First-principles data

crystal  symmetry  theory  volume [Å³/atom]
Sc3HfIr2  Pmc21  r2SCAN meta-GGA  19.8
ordered Ta0.25Nb0.75Mn  P4/mmm, no. 123  r2SCAN meta-GGA  14.2
Y5ZrRh6  Immm, no. 71  r2SCAN meta-GGA  19.6
NaLiHgBr4  Imma, no. 74  r2SCAN+rVV10  27.6